Calculated properties

| Compound | Space group | System | Method | Remark | Result |
|---|---|---|---|---|---|
| reaction ScI* → Sc* + I* on Sc/Si-terminated ScSi(010) (axes c < a < b) | - | - | r2SCAN+rVV10//rev-vdW-DF2 | the same calculation in rev-vdW-DF2 missed its lab check | barrier height from the adsorbed reactant to the transition state 0.74 eV |
| proton bound to O at the head-to-tail 90° domain wall on (101) in tetragonal PbTiO3 | - | charge: +1, defect position (nonpolar parent cell): (0, 0.5, 0.5), domain-wall area per defect: 89 Å² | r2SCAN+rVV10 | - | distance from H to its nearest bonded neighbour at the lowest-energy domain-wall site 0.97 Å; H Bader charge at the energetically favored wall site 0.55 e; shortest bond length of H in the energetically favored domain 0.97 Å; QTAIM (Bader) net charge of H in its favored domain 0.54 e |
| substrate-free Hf0.5Zr0.5O2 film 6 cation layers thick, cut parallel to the (001) plane of the monoclinic P21/c crystal | - | Hf and Zr in alternate planes, 2×1 cell, bare, doped with 1 Ta for Hf and 1 N for O per 53 Å² cell, dopants in the middle layers | r2SCAN+rVV10 | not checked against measurements; its sign can depend on which middle layer the dopants took | vacuum-level step of the doped film minus that of the undoped film (each as the originally higher-level face minus the other) 0.21 eV |
| gas-phase reaction between In(CH3)3 and CF3 yielding In(CH2)(CH3)2 and CHF3 by abstraction | - | - | ωB97X-D3(BJ) | - | bond length r(C–H) (reactant 1, reacting bond) 1.10 Å; Mayer bond order of the reacting C-H bond in the first reactant 0.95; Hirshfeld charge of In in the first reactant 0.60 e; q(C) at the reaction center of reactant 1 (Hirshfeld) -0.31 e |
| gaseous MnS2 | - | name: manganese disulfide | binary-encounter-Bethe (BEB) theory on G0W0 levels//ωB97X-D3(BJ) | not checked against measurements; spin-contaminated | total ionization cross section at an incident electron energy of 70 eV 11.4 Å²; total ionization cross section at an incident electron energy of 100 eV 10.8 Å²; total ionization cross section at an incident electron energy of 200 eV 8.45 Å²; total ionization cross section at an incident electron energy of 500 eV 4.98 Å²; total ionization cross section at an incident electron energy of 1000 eV 3.04 Å² |
| β-Si3N4(0001) with 6.0 NH2/nm² and 6.0 NH/nm² | - | band of the C-C stretch of CH2 bonded to C and Si (mixed with the rock of CH3 bonded to C; the higher in wavenumber of 2 such; one mode per cell) at the reacting site after the step N-H* + Si(nPr)(OMe)3 → N-Si(nPr)(OMe)2* + MeOH, 1.5 nm² per periodic cell | DFT-PBEsol | not checked against measurements; the product may have lower forms; rough, from few k-points | infrared intensity per cell, sum of the two in-plane polarizations 52 km/mol |
| hydroxylated m-HfO2(-111) (2.3 terminal OH nm⁻², 2.3 bridging OH nm⁻²) | - | reaction O-H* + SiH3Me → O-SiH2Me* + H2 (first ligand exchange), A_cell = 1.31 nm² | transition-state theory on r2SCAN+rVV10 | this method missed its lab check on barriers | log10 of the gas-surface reaction rate per available site (s⁻¹) at a reactant partial pressure of 1 Torr and 100 °C -0.8; log10 of the gas-surface reaction rate per available site (s⁻¹) at a reactant partial pressure of 1 Torr and 200 °C -0.3; log10 of the gas-surface reaction rate per available site (s⁻¹) at a reactant partial pressure of 1 Torr and 300 °C 0.1; log10 of the gas-surface reaction rate per available site (s⁻¹) at a reactant partial pressure of 1 Torr and 400 °C 0.4; log_10 k(100 °C) for barrier crossing by the adsorbed reactant (k in s⁻¹) 2.5; log_10 k(200 °C) for barrier crossing by the adsorbed reactant (k in s⁻¹) 4.7 |
| bilayer of boron phosphide on WSSe (Se-W-S from the bottom) sliding from AbA Bc to AbA Ca stacking | - | site letters run upward, cations lowercase and anions uppercase, layers constrained to equal in-plane lattice constants | optB86b-vdW | not checked against measurements; only one of the two stackings is stable, so it can't switch | change in the electrostatic potential jump, upper minus lower vacuum -10.5 mV; reversible 2D polarisation P_⊥ (half the absolute change in perpendicular dipole moment per unit area) 0.046 pC/m |
| cubic BN | - | vanadium-for-B substitution, charge state 0, S = 1, approximately T_d symmetry | hybrid DFT (HSE06) | - | total boron spin population 0.13 electrons; total nitrogen spin population 0.08 electrons; total vanadium spin population 1.79 electrons |
| reaction Ru(tmm)(CO)3* → Ru(CH2C(CH)CH2)(CO)3* + H* on Al-terminated RuAl(100) precovered with 3.1 CH3CH(CH2)CH3 per nm² | - | 1.61 nm² cell, tmm: trimethylenemethane | harmonic transition-state theory on RPBE//rev-vdW-DF2 | may be too fast, as any rise to the separated fragments isn't counted | log10 of the reactive sticking coefficient at 300 °C, neglecting site blocking by the layer -32.4 |
| amorphous In-Ga-O with In:Ga = 1:2 | - | O atom (bonded to 4 Ga; 3.16 Å from the defect) at an O vacancy (charge 0; the missing O was bonded to 1 In and 2 Ga; nearest metals In at 1.6 Å, Ga at 1.7 Å, Ga at 2.4 Å, Ga at 3.2 Å and Ga at 3.7 Å) | DFT (r2SCAN) | not checked against measurements; a learned potential made the glass; with the core hole its sign may differ | initial-state O 1s core-level binding energy shift relative to the O average in the defect-free film 0.83 eV; O 1s binding energy shift in the initial-state approximation, relative to the same atom without the defect -0.10 eV |
| Ti-for-Si substitutional defect at the coincidence heterointerface between C54 TiSi2(001) and N-terminated wurtzite AlN(000-1) | - | one antisite atom in 0.79 nm², cells matched 4:9 at the surfaces, in-plane twist 0.1°, AlN strains 2.5% and 1.9%, abc setting ordered shortest to longest | DFT-PBEsol | not checked against measurements; an idealized interface, with no sites tried inside the AlN | E_seg,min (from a substitutional site in bulk TiSi2, negative if bound) -2.27 eV |
| InGaZnO4 | P2/m | vanadium (V, which isn't a vacancy) on Ga's site, Ga and Zn ordered in rows, charge 0, spin 1, about Cs symmetry | PBEsol on HSE06 geometries | - | total gallium spin population 0.04 electrons; total indium spin population 0.04 electrons; total oxygen spin population 0.23 electrons; total vanadium spin population 1.65 electrons; total zinc spin population 0.04 electrons |
| a Si vacancy near the interface of SiO2 on relaxed Si0.5Ge0.5(001) | - | 4.9 Å into the Si0.5Ge0.5 from interface 2, at a site bonded to 2 Ge + 2 Si | DFT (r2SCAN) | one site in one model; shallow levels aren't counted; the defect moves or rebonds away from this site; its rebonding leaves an atom further out short of a bond | energetically favoured charge state with E_F at the top of the Si0.5Ge0.5 valence band 0.00 e; stable charge state at the CBM of Si0.5Ge0.5 -2 e |
| TiN(001)/a-SiO2/TiN(001) (+1.7 O/nm²) | - | O atom (bonded to 2 Si at 1.61 to 1.66 Å with an angle of 134°; 2.6 Å from the defect's centre; 3.7 Å into the amorphous SiO2 from the electrode's outer plane) at an O vacancy (3.9 Å into the amorphous SiO2 from the electrode's outer plane) in a stack | DFT (r2SCAN) | one small model of the interface | O Bader charge (ground state) -1.66 e; electron gain Δn at the core-hole site (bands within ~1 eV of E_F) 0.00 |
| interstitial hydrogen in amorphous indium gallium tin oxide (In:Ga:Sn = 4:1:1) | - | avg. over sites | hybrid DFT (HSE06) | a learned potential made the glass; not checked against measurements | lowest single-hop barrier for proton transfer to another O, charge +1 0.82 eV |
| CH3* + SiI2* formation from SiI2CH3* on the (210) plane of HfSi with a terminating Si layer (unit cell edges b < c < a) | - | - | optB88-vdW//rev-vdW-DF2 | not checked against measurements | ΔE_r (each adsorbed species calculated separately) 0.75 eV |
| GaN(0001), with OH on three in four of the top Ga atoms and H2O on the rest | - | reaction O-H* + WF6 → O-WF5* + HF (first ligand exchange), 1.05 nm² cell | transition-state theory on r2SCAN+rVV10 | this method missed its lab check on barriers; a higher saddle may lie on the way; other bonds change too; the polar slab has an unscreened field | base-10 logarithm of the rate constant (s⁻¹) at 100 °C, with the adsorbed state as the initial state 1.1; base-10 logarithm of the rate constant (s⁻¹) at 200 °C, with the adsorbed state as the initial state 3.8; base-10 logarithm of the rate constant (s⁻¹) at 300 °C, with the adsorbed state as the initial state 5.6; base-10 logarithm of the rate constant (s⁻¹) at 400 °C, with the adsorbed state as the initial state 6.9 |
| magnesium-doped ZrO2 in the polar Pca2_1 phase, Mg on 6.25% of cation sites with compensating V_O on 3.12% of O sites | - | (001) film, equibiaxial strain +2%, one SQS realization (Zr30Mg2O62), lowest unconstrained path found for polarization switching in 32 f.u. | r2SCAN+rVV10 | - | transition-state cell volume normalized per cation site 34.76 Å³; calculated band gap (at the transition state) 4.38 eV |
| reaction Ni(iPr-dad)2* → Ni(CH3CH(CH3)NCHCHNC(CH3)CH3)(iPr-dad)* + H* on Ni/Si-terminated NiSi(111) precovered with 3.9 I per nm² | - | 1.54 nm² cell, iPr-dad: 1,4-diisopropyl-1,4-diazabutadiene | optB88-vdW//rev-vdW-DF2 | the same calculation in rev-vdW-DF2 missed its lab check on clean surfaces' barriers; any barrier to entering the layer is left out | E_TS relative to the gas-phase reactant -0.92 eV |
| interstitial Si near the interface of Si4O5N2 on Si(001) | - | 0.3 Å into the amorphous Si4O5N2 from interface 1, bonded to 1 N + 3 Si at charge +2, bonded to 1 O + 2 Si at charge -2, Fermi level at the VBM of Si, against Si | HISS | one site in one model; not checked against measurements | E_form(q = 0) 0.51 eV |
| ZB InP | - | complex formed by a N-for-P substitution and a missing In atom (NP–VIn), charge -2, spin 1/2, about Cs symmetry, nucleus: In with 4 P at 2.55 to 2.58 Å, 2.56 Å from the atom with the most spin, mean of 2 alike | r2SCAN on HSE06 geometries | - | N↑ − N↓ in the atom's Voronoi cell 0.002 electrons |
| α-cristobalite SiO2(101) with 4.9 single silanols per nm² | - | adsorbed product of the step O-Zr(NMe2)3* + O3 → O-Zr(NMe2)2(NMeCH2-OOOH)* (earlier: Zr(NMe2)4 binds at O-H and loses NMe2 as HNMe2), coverage 0.61 per nm² | r2SCAN on r2SCAN+rVV10 geometries | the product may have lower forms | change in vacuum level on adsorption (after minus before) -0.44 eV |
| HfO2 (polar orthorhombic, No. 29) doped with Al on 6.25% of cation sites and H on 3.12% of anion sites | - | zero external stress, single Hf30Al2O62H2 SQS cell, concerted ferroelectric switching via tetragonal geometry | r2SCAN+rVV10 | this method missed its lab check; the tetragonal structure is distorted; real films switch at far lower fields | intrinsic switching field from the maximum slope of the energy path, forward 16.6 MV/cm; intrinsic coercive field from the maximum slope of the switching path, backward 11.2 MV/cm |